{"formula": "MgZnO2", "sg": "Pmc21", "case": "Ce on Mg's site, an ordered alloy", "xc": "G0W0@r2SCAN + r2SCAN relaxation energies", "remark": "less sure for a partly filled d or f shell; an unsure finite-size correction; the host's gap may be too narrow; a doubtful quasiparticle; not converged with the cell's size; not checked against measurements", "double donor level (+/2+) above Ev [eV]": 2.06}
{"formula": "gaseous SiH2Cl2", "case": "name: dichlorosilane (DCS)", "xc": "binary-encounter-Bethe (BEB) theory on G0W0 levels//ωB97X-D3(BJ)", "remark": "not checked against measurements", "electron-impact TICS at 100 eV [Å²]": 9.89, "electron-impact TICS at 200 eV [Å²]": 7.52, "electron-impact TICS at 500 eV [Å²]": 4.25, "electron-impact TICS at 1000 eV [Å²]": 2.53}
{"formula": "amorphous In-Zn-O with In:Zn = 1:2", "case": "O atom (bonded to 2 In and 2 Zn at 1.96 to 2.24 Å), sample 3, generated by quenching, no defect introduced", "xc": "DFT (r2SCAN)", "remark": "such values missed their lab check; a learned potential made the glass", "¹⁷O NMR quadrupolar coupling parameter C_Q [MHz]": 2.74, "quadrupolar asymmetry": 0.87}
{"formula": "bare (100) surface of MgO", "case": "ordered monolayer of the sulfonic acid C8H18O3S (R-SO3H → RSO3* + H*, R = octyl, H* on a surface anion)", "xc": "optB88-vdW on rev-vdW-DF2 geometries", "remark": "this kind of calculation missed its lab check", "grafting density σ with minimum energy per molecule (σ = 3.25, 3.79 or 4.55) [molecules/nm²]": 3.25}
{"formula": "the gas-phase protolysis HfCl4 + PH3 → Hf(PH2)Cl3 + HCl", "xc": "transition-state theory with Eckart tunneling on r2SCAN-D4//ωB97X-D3(BJ)", "remark": "the same calculation in ωB97M-V missed its lab check on rates", "log10 k at 100 °C (high-pressure limit, k in cm³ molecule⁻¹ s⁻¹)": -31.6, "log10 k at 200 °C (high-pressure limit, k in cm³ molecule⁻¹ s⁻¹)": -27.5, "log10 k at 300 °C (high-pressure limit, k in cm³ molecule⁻¹ s⁻¹)": -24.8, "log10 k at 400 °C (high-pressure limit, k in cm³ molecule⁻¹ s⁻¹)": -22.9}
{"formula": "aqueous oxidation of the Si-Si bond of SiF3-SiH2PH2 (a cluster model of phosphorus-doped silicon) by HO2⁻", "case": "stepwise oxidative pathway, 1 M etchant, 3 added explicit waters", "xc": "PBE0-D3(BJ)/SMD//B3LYP-D4", "remark": "this method missed its lab check; the change with temperature is unreliable", "base-10 logarithm of the per-bond Eyring rate in s⁻¹ at 80 °C and an etchant concentration of 1 mol L⁻¹": 8.3}
{"formula": "amorphous In-Ga-Zn oxide (In:Ga:Zn = 1:2:1)", "case": "nearest metal to an H on metal at interstitial H (charge -1)", "xc": "HSE06 on r2SCAN geometries", "remark": "such values missed their lab check; a learned potential made the glass; most sites include a lasting rearrangement of the glass; most sites probably have a lower form", "⁶⁷Zn nuclear quadrupole coupling constant C_Q (mean absolute value, 12 sites with Zn in that position) [MHz]": 23.6, "min abs(C_Q) of ⁶⁷Zn over 12 sites where the atom is Zn [MHz]": 11.5, "largest absolute ⁶⁷Zn NQCC (C_Q) of 12 sites with Zn in that position [MHz]": 37.0, "spread (1 s.d.) in the absolute value of the nuclear quadrupole coupling constant C_Q of ⁶⁷Zn among 12 sites where the atom is zinc [MHz]": 7.8, "magnitude of the ⁶⁷Zn quadrupole coupling constant C_Q (e²qQ/h), mean of 9 sites bonded to 3 O and 1 H [MHz]": 24.2, "magnitude of the ⁶⁷Zn quadrupole coupling constant C_Q (e²qQ/h), mean of 3 sites bonded to 4 O and 1 H [MHz]": 21.8}
{"formula": "amorphous Ga-Zn-O with Ga:Zn = 1:5", "case": "O atom (neighbours Zn at 1.92 Å (which has 3 O), Zn at 1.99 Å (4 O), Zn at 2.00 Å (4 O), Zn at 2.06 Å (3 O); 2.91 Å from the defect) at an O vacancy holding two H (charge 0; as two H on metals; the missing O was bonded to 2 Ga and 1 Zn; nearest metals Ga at 1.8 Å, Zn at 2.0 Å, Ga at 2.8 Å, Zn at 3.2 Å and Zn at 3.3 Å)", "xc": "DFT (r2SCAN)", "remark": "such values missed their lab check; a learned potential made the glass; includes a lasting rearrangement of the glass; the sign means little, as η is near 1", "¹⁷O NMR quadrupolar coupling parameter C_Q [MHz]": -2.26, "quadrupolar asymmetry": 0.99}
{"formula": "diamond (carbon)", "case": "complex formed by an As substitutional and the C self-interstitial (As_{C}–Cᵢ), charge +2, C1 but nearly Cs symmetry, atom: the defect's C, with 3 C as neighbours", "xc": "DFT (r2SCAN)", "largest wavenumber from the one-atom partial Hessian (rest of the lattice frozen) [cm⁻¹]": 1447, "Einstein wavenumber along the intermediate principal axis (all other atoms fixed) [cm⁻¹]": 1265, "Einstein wavenumber along the softest principal axis (all other atoms fixed) [cm⁻¹]": 743}
{"formula": "gas-phase dissociative ionization e⁻ + Y(NH2)(OEt)2 → Y(OEt)2 + NH2⁺ + 2 e⁻", "xc": "ωB97M-V//ωB97X-D3(BJ)", "remark": "not checked against measurements", "thermochemical onset at 0 K [eV]": 15.21}
{"formula": "amorphous In-Ga-O with In:Ga = 1:5", "case": "O atom (bonded to 3 Ga; 3.51 Å from the defect) at interstitial H (charge +1; as a hydroxyl; nearest metals Ga at 2.4 Å, Ga at 2.5 Å, Ga at 2.6 Å, Ga at 3.0 Å and Ga at 3.4 Å)", "xc": "DFT (r2SCAN)", "remark": "such values missed their lab check; a learned potential made the glass", "¹⁷O NMR quadrupolar coupling parameter C_Q [MHz]": 4.52, "quadrupolar asymmetry": 0.13}
{"formula": "amorphous In-Ga-O with In:Ga = 2:1", "case": "Ga atom (bonded to 5 O at 1.83 to 2.29 Å), sample 5, generated by quenching, no defect introduced", "xc": "DFT (r2SCAN)", "remark": "such values missed their lab check; a learned potential made the glass", "⁷¹Ga NMR quadrupolar coupling parameter C_Q [MHz]": 14.9, "quadrupolar asymmetry": 0.79}
{"formula": "the reaction cyclo[CH(SiCl)CHCHCHCH]* → (Cp)* + SiCl* on Si-terminated Mo5Si3(110)", "xc": "harmonic transition-state theory on RPBE//rev-vdW-DF2", "log10 of the forward rate constant in s⁻¹ at 200 °C": 4.4, "log10 of the forward rate constant in s⁻¹ at 300 °C": 6.0, "log10 of the forward rate constant in s⁻¹ at 400 °C": 7.1, "log10(k_rev/s⁻¹) at 300 °C, per site at unit coverages": 9.0}
{"formula": "Sn_Cu substitutional defect at the Σ5 (310)[001] symmetric tilt GB in CuAl₂ (θ)", "case": "Cu substitutional site, 2.0 Å off the boundary plane, 1 solute/0.91 nm²", "xc": "DFT (r2SCAN)", "remark": "not checked against measurements", "E_seg vs. substitutional solute in bulk CuAl₂ (E_seg < 0: segregation favored) [eV]": -0.34}
{"formula": "amorphous In-Ga-Zn oxide (In:Ga:Zn = 2:1:2)", "case": "In atom (bonded to 6 O; 3.58 Å from the defect) at interstitial H (charge -1; as H on metal; nearest metals Zn at 1.7 Å, Ga at 2.0 Å, Zn at 2.0 Å, Ga at 3.1 Å and Zn at 3.2 Å)", "xc": "DFT (r2SCAN)", "remark": "such values missed their lab check, which had only other elements; a learned potential made the glass; usually not the lowest form at this charge", "¹¹⁵In quadrupole coupling C_Q (eQV_zz/h) [MHz]": -272, "quadrupolar asymmetry": 0.56}
{"formula": "the gas-phase dissociation SeMe(OtBu)⁻ → SeMe⁻ + OtBu", "xc": "ωB97M-V//ωB97X-D3(BJ)", "remark": "not checked against measurements", "energy change on dissociation at 0 K [eV]": 0.96}
{"formula": "sphalerite (zinc monosulfide)", "case": "interstitial C atom (Cᵢ)", "xc": "DFT (r2SCAN)", "remark": "the spin is unsure; a lower state may be missing", "number of unpaired electrons (q = +3)": 1, "number of unpaired electrons (q = +2)": 0.0, "number of unpaired electrons (q = +1)": 1, "number of unpaired electrons (q = -1)": 1, "number of unpaired electrons (q = -2)": 0.0, "on-site magnetic moment of C in the +3 charge state, integrated over the PAW sphere [Bohr magnetons]": 0.38}
{"formula": "amorphous In-Zn-O with In:Zn = 2:1", "case": "In atom (bonded to 5 O; 2.48 Å from the defect) at an O vacancy holding one H (charge -1; as H on metal; the missing O was bonded to 2 In and 2 Zn; nearest metals Zn at 2.1 Å, Zn at 2.2 Å, In at 2.5 Å, In at 2.5 Å and In at 3.2 Å)", "xc": "LAK on r2SCAN geometries", "remark": "such values missed their lab check, which had only other elements; a learned potential made the glass; the structure isn't a minimum in HSE06; it may ionize in a larger cell; metals trap two of the electrons, and in HSE06 such forms are almost never as stable as charge +1; includes a lasting rearrangement of the glass", "¹¹⁵In quadrupole coupling C_Q (eQV_zz/h) [MHz]": 395}
{"formula": "the transition state of the gas-phase protolysis Sn(CH3)F3 + HF → SnF4 + CH4", "case": "singlet path", "xc": "ωB97X-D3(BJ)", "modulus of the imaginary frequency ω‡ [cm⁻¹]": 1195, "Hirshfeld partial charge summed over the first reactant's atoms [e]": 0.09}
{"formula": "amorphous In-Ga-O with In:Ga = 1:2", "case": "Ga atom (neighbours O at 1.90, 1.98, 1.99, 2.00 and 2.00 Å; nearest metal Ga at 3.22 Å), sample 3, generated by quenching, no defect introduced", "xc": "HSE06 ΔSCF on r2SCAN geometries", "remark": "not checked against measurements; a learned potential made the glass", "Ga 2p XPS binding energy shift vs. the mean over Ga atoms in the defect-free film [eV]": 0.33}
{"formula": "amorphous InGaZnO4 of low density (5.24 g/cm³)", "case": "O atom (bonded to 2 In and 1 Zn; 3.50 Å from the defect) at interstitial H (charge +1; as a hydroxyl; nearest metals Zn at 2.4 Å, Zn at 2.4 Å, Zn at 2.7 Å, In at 2.8 Å and Ga at 2.9 Å)", "xc": "DFT (r2SCAN)", "remark": "not checked against measurements; a learned potential made the glass; includes a lasting rearrangement of the glass; without the cell's charged background, about 0.2 eV higher per unit of positive charge; with the core hole its sign may differ", "O 1s BE shift (initial state only) vs. mean O BE of the defect-free film [eV]": -0.17, "change in the atom's initial-state O 1s binding energy on introducing the defect [eV]": 0.30}
{"formula": "ordered AlSb₀.₅As₀.₅", "sg": "#115", "case": "substitutional F impurity at the Sb site (FSb), alloy with ordered site occupancies", "xc": "DD-RSH-CAM", "remark": "a charge may not be stable", "max. stable charge state q [e]": 2, "minimum stable charge q_min [e]": 0.00}
{"formula": "O vacancy with 2 added F atoms near the monoclinic HfO₂(001)/amorphous SiO₂ interface", "case": "a-SiO₂ side of interface 1, d = 6.2 Å", "xc": "DFT (r2SCAN)", "remark": "one site in one model; not checked against measurements", "binding energy (positive if bound) relative to 2 separate atoms of interstitial F 4.7 Å into the amorphous SiO2 (Fermi level at mid-gap of monoclinic HfO2) [eV]": 5.35, "binding energy (positive if bound) relative to 2 separate atoms of interstitial F 4.7 Å into the amorphous SiO2 (Fermi level at the CBM of monoclinic HfO2) [eV]": 0.77}
{"formula": "O vacancy with added 2 H near the interface of amorphous Al2O3 on ZnO(11-20)", "case": "a-Al₂O₃ side of interface 1, d = 0.5 Å", "xc": "HISS", "remark": "one site in one model; the passivant doesn't stay bonded at the defect; the same calculation in HSE06 missed its lab check", "(+4/+2) charge transition level above the VBM of ZnO [eV]": 1.62}